First-principles data

Within transition-state theory on r²SCAN+rVV10, RuO4 adsorbed on a full inhibitor layer of acetylacetone (enol) (bound by Hacac + NH2* → C5H7O2* + NH3; 3.4 per nm²), less one molecule per cell, on amorphous Si3N4 surface with 4.3 NH2 nm⁻² and 4.3 NH nm⁻² (1.16 nm² supercell) (remark: not checked against measurements; one patch of a glass that a learned potential made; the slab has a lower form; with estimated vibrations) is found to have an Arrhenius parameter Ea of molecular desorption at 250 °C of 0.51 eV, a base-10 logarithm of the Arrhenius A factor for non-dissociative desorption in s⁻¹ at 250 °C of 15.4, a log10[k_des,mol (s⁻¹)] at 150 °C of 9.2, a log10[k_des,mol (s⁻¹)] at 250 °C of 10.4 and a log10[k_des,mol (s⁻¹)] at 350 °C of 11.2.
MoO2Cl2 adsorbed on a full inhibitor layer of CF3COOH (bound by CF3COOH + OH* → C2O2F3* + H2O; 3.4 per nm²), less one molecule per cell, on amorphous SiO2 with 4.1 OH/nm² (1.45 nm² supercell) was studied in transition-state theory on ωB97M-V//r²SCAN+rVV10 (remark: not checked against measurements; one patch of a glass that a learned potential made; the slab has a lower form; with estimated vibrations), where its Arrhenius parameter Ea of molecular desorption at 400 °C equals 0.61 eV, its log10[k_des,mol (s⁻¹)] at 250 °C equals 10.5, its log10[k_des,mol (s⁻¹)] at 400 °C equals 11.8 and its log10[k_des,mol (s⁻¹)] at 550 °C equals 12.7.